{"compound": "L12 PtNi3", "space_group": "Pm-3m", "system": "+1.5% biaxial strain in the (001) plane, other dimensions held", "method": "DFT (LDA)", "net magnetic moment μ [μB/atom]": 0.59, "observed": "unstrained PtNi3 (Cu3Au type (L1_2), ordered, Pm-3m): saturation moment per atom 0.38 μB (annealed, ordered; extrapolated to 0 K)"}
{"compound": "LiTaF6", "space_group": "Fm-3m", "method": "DFT-HSE06", "remark": "without LO-TO splitting", "highest optical phonon frequency at Γ [1/cm]": 718}
{"compound": "Pt2Co3", "space_group": "R-3m", "method": "optB88-vdW", "average DOS within approximately ±0.2 eV of the Fermi level [states/eV per atom]": 1.020, "spin polarization near EF [%]": -64.32, "largest on-site spin moment [μ_B]": 1.810}
{"compound": "SrRhSn", "space_group": "P4/nmm", "system": "uniaxial strain ε = +3% along [110]", "method": "DFT-r2SCAN", "lattice parameter a [angstrom]": 4.604, "c-axis lattice parameter [angstrom]": 7.401, "D_calc [g/cm³]": 6.549, "average nearest-neighbor distance [angstrom]": 2.878, "shortest Sr–X distance (X in the first shell) [angstrom]": 3.263, "maximum first-shell bond length around strontium [angstrom]": 3.440}
{"compound": "MoPt2Cu", "space_group": "Pmmm", "method": "DFT (LDA)", "average DOS within approximately ±0.2 eV of the Fermi level [states/eV per atom]": 0.757, "avg. Fermi velocity vF [10⁵ m/s]": 4.335}
{"compound": "V3Ru", "space_group": "Immm", "method": "DFT-r2SCAN", "volume per atom [Å³/atom]": 13.2}
{"compound": "Ti2TaVGe2", "space_group": "P-4m2", "system": "on the lattice of Ti2ZrVGe2", "method": "DFT-r2SCAN", "average DOS within approximately ±0.2 eV of the Fermi level [states/eV per atom]": 0.585}
{"compound": "Ta2NbRh9", "space_group": "P-3m1", "method": "DFT (LDA)", "average DOS within approximately ±0.4 eV of the Fermi level [states/eV per atom]": 0.610}